Computed values

Q: What does r²SCANh give for sulvanite Cu₃NbTe₄?
A: The high-frequency dielectric constant ε_∞ is 8.11, the lowest zone-centre optical mode frequency is 65 cm^-1 and the highest phonon frequency at Γ with the non-analytical term correction is 269 cm^-1.

Q: What does DFT-HSE06 give for Na₂PdC₄ (C2/m)?
A: The high-frequency dielectric constant ε_∞ is 4.01, the lowest zone-centre optical mode frequency is 106 cm^-1 and the highest phonon frequency at Γ with the non-analytical term correction is 2050 cm^-1.

Task: estimate the DFT-r2SCAN result for SrZnSiS₄ (P3₁).
Answer: high-frequency dielectric constant ε_∞ 4.78

Task: estimate the PBE0 result for LuZnF₅ (C2/c).
Answer: high-frequency dielectric constant ε_∞ 2.14, lowest zone-centre optical mode frequency 61 cm^-1 and highest phonon frequency at Γ with the non-analytical term correction 601 cm^-1

Q: What does r²SCANh give for rhombohedral BaTiO₃?
A: The high-frequency dielectric constant ε_∞ is 4.94, the lowest zone-centre optical mode frequency is 174 cm^-1 and the highest phonon frequency at Γ with the non-analytical term correction is 723 cm^-1.
Experimentally, BaTiO3 (P4mm) has an electronic permittivity of 5.8 (from n squared).

Q: What does DFT-r2SCAN give for Na₂AgAuSe₂ (C2/m)?
A: The high-frequency dielectric constant ε_∞ is 4.82, the lowest zone-centre optical mode frequency is 41 cm^-1 and the highest phonon frequency at Γ with the non-analytical term correction is 254 cm^-1.

Q: What does HSEsol give for AgAuCl₂ (R-3m)?
A: The high-frequency dielectric constant ε_∞ is 3.81, the lowest zone-centre optical mode frequency is 58 cm^-1 and the highest phonon frequency at Γ with the non-analytical term correction is 357 cm^-1.

Task: estimate the DFT-r2SCAN result for Li4Al2Ti5Nb4O25 (P1).
Answer: high-frequency dielectric constant ε_∞ 4.69, minimum optical vibrational frequency 59 cm^-1, highest phonon frequency at Γ with the non-analytical term correction 1027 cm^-1, highest principal index of refraction 2.21 and largest principal value of Z*(Nb) 10.09 e

Q: What does DFT-r2SCAN give for Cs11BaYZr5As12 (P1)?
A: The high-frequency dielectric constant ε_∞ is 6.01, the lowest zone-centre optical mode frequency is 18 cm^-1 and the highest phonon frequency at Γ with the non-analytical term correction is 282 cm^-1.

Task: estimate the DFT-r2SCAN result for CsNbWO₆ (Cc).
Answer: high-frequency dielectric constant ε_∞ 4.61, lowest zone-centre optical mode frequency 40 cm^-1, highest phonon frequency at Γ with the non-analytical term correction 968 cm^-1 and average frequency of the IR-active modes 93 cm^-1

Task: estimate the HSEsol result for Tl2Hg4AlBr3Cl6 (P1).
Answer: high-frequency dielectric constant ε_∞ 3.71, lowest zone-centre optical mode frequency 16 cm^-1 and highest phonon frequency at Γ with the non-analytical term correction 517 cm^-1

Q: What does HSEsol give for LiAlTiO₄ (Imma)?
A: The high-frequency dielectric constant ε_∞ is 3.68, the lowest zone-centre optical mode frequency is 45 cm^-1 and the highest phonon frequency at Γ with the non-analytical term correction is 828 cm^-1.

Task: estimate the r²SCANh result for Sr3Ta6Si4O26 (P-62m).
Answer: high-frequency dielectric constant ε_∞ 3.61, lowest zone-centre optical mode frequency 45 cm^-1 and highest phonon frequency at Γ with the non-analytical term correction 1216 cm^-1

Task: estimate the r²SCANh result for ScTaO₄ (I4₁/a).
Answer: high-frequency dielectric constant ε_∞ 4.57, lowest zone-centre optical mode frequency 43 cm^-1, highest phonon frequency at Γ with the non-analytical term correction 877 cm^-1, smallest principal static dielectric constant 60.0 and average frequency of the IR-active modes 82 cm^-1

Task: estimate the r²SCAN+U result for LiCu₃Ti₂O₆ (C2/m).
Answer: high-frequency dielectric constant ε_∞ 6.26, lowest zone-centre optical mode frequency 19 cm^-1, highest phonon frequency at Γ with the non-analytical term correction 773 cm^-1, lowest polar phonon frequency 124 cm^-1 and birefringence in the static limit 2.04

Task: estimate the DFT-r2SCAN result for GeSi₂O₆ (P3₂).
Answer: high-frequency dielectric constant ε_∞ 2.55, lowest zone-centre optical mode frequency 88 cm^-1 and highest phonon frequency at Γ with the non-analytical term correction 1188 cm^-1

Task: estimate the HSE06+D3 result for Sb2OSeS (C2/m).
Answer: high-frequency dielectric constant ε_∞ 9.71, lowest zone-centre optical mode frequency 12 cm^-1, highest phonon frequency at Γ with the non-analytical term correction 643 cm^-1 and birefringence in the layer plane 0.545

Q: What does HSE06+D3 give for WTe2 (R3m)?
A: The high-frequency dielectric constant ε_∞ is 15.29, the lowest zone-centre optical mode frequency is 134 cm^-1 and the highest phonon frequency at Γ with the non-analytical term correction is 263 cm^-1.

Task: estimate the DFT-r2SCAN result for Sc₄TaNb₃O₁₆ (Pmm2).
Answer: high-frequency dielectric constant ε_∞ 5.09, lowest zone-centre optical mode frequency 54 cm^-1, highest phonon frequency at Γ with the non-analytical term correction 834 cm^-1 and average frequency of the IR-active modes 104 cm^-1

Q: What does DFT-HSE06 give for NbSb₃O₇ (P-1)?
A: The high-frequency dielectric constant ε_∞ is 4.72, the lowest zone-centre optical mode frequency is -89 cm^-1 and the highest phonon frequency at Γ with the non-analytical term correction is 876 cm^-1.

Task: estimate the DFT-r2SCAN result for KNa₃Ba₄Mg₄Ga₄Se₁₆ (I-4).
Answer: high-frequency dielectric constant ε_∞ 5.00, lowest zone-centre optical mode frequency -12 cm^-1 and highest phonon frequency at Γ with the non-analytical term correction 346 cm^-1

Task: estimate the HSEsol result for HgBe₄Te₅ (I-4).
Answer: high-frequency dielectric constant ε_∞ 7.64, lowest zone-centre optical mode frequency 62 cm^-1 and highest phonon frequency at Γ with the non-analytical term correction 502 cm^-1

Q: What does DFT-r2SCAN give for γ-Be₂(BO₃)F?
A: The high-frequency dielectric constant ε_∞ is 2.21, the lowest zone-centre optical mode frequency is 144 cm^-1 and the highest phonon frequency at Γ with the non-analytical term correction is 1461 cm^-1.

Task: estimate the HSE06, on the structure from r²SCAN+U result for LiFeO₂ (Pna2₁).
Answer: high-frequency dielectric constant ε_∞ 3.85

Task: estimate the r²SCANh result for Hg₂Zn₃S₅ (Imm2).
Answer: high-frequency dielectric constant ε_∞ 6.18, lowest zone-centre optical mode frequency 28 cm^-1 and highest phonon frequency at Γ with the non-analytical term correction 335 cm^-1

Q: What does r²SCAN+U give for K₃Li₂Cu₃Ti₄O₁₂ (C2/m)?
A: The high-frequency dielectric constant ε_∞ is 4.92, the lowest zone-centre optical mode frequency is 65 cm^-1, the highest phonon frequency at Γ with the non-analytical term correction is 765 cm^-1, the lowest polar phonon frequency is 113 cm^-1 and the birefringence in the static limit is 2.42.

Task: estimate the r²SCANh result for LaAg₂Ti₂NbO₉ (Fmmm).
Answer: high-frequency dielectric constant ε_∞ 5.96, lowest zone-centre optical mode frequency -148 cm^-1 and highest phonon frequency at Γ with the non-analytical term correction 942 cm^-1

Q: What does HSE06, on the structure from r²SCAN give for CaOs2O6 (P-31m)?
A: The high-frequency dielectric constant ε_∞ is 5.81.

Task: estimate the DFT-r2SCAN result for CaMgZn₂O₄ (Pmn2₁).
Answer: high-frequency dielectric constant ε_∞ 3.51, lowest zone-centre optical mode frequency 95 cm^-1, highest phonon frequency at Γ with the non-analytical term correction 645 cm^-1 and average frequency of the IR-active modes 366 cm^-1

Q: What does DFT-r2SCAN give for Mg₂TaN₃ (Cmc2₁)?
A: The high-frequency dielectric constant ε_∞ is 4.89, the lowest zone-centre optical mode frequency is 136 cm^-1, the highest phonon frequency at Γ with the non-analytical term correction is 871 cm^-1 and the average frequency of the IR-active modes is 450 cm^-1.

Task: estimate the DFT-r2SCAN result for Cu4Mo5O17 (P-1).
Answer: high-frequency dielectric constant ε_∞ 8.89, minimum optical vibrational frequency 58 cm^-1, highest phonon frequency at Γ with the non-analytical term correction 909 cm^-1, highest principal index of refraction 3.18 and largest principal value of Z*(Mo) 7.47 e

Task: estimate the HSEsol result for CdZnP4 (C2).
Answer: high-frequency dielectric constant ε_∞ 8.24, lowest zone-centre optical mode frequency 88 cm^-1 and highest phonon frequency at Γ with the non-analytical term correction 497 cm^-1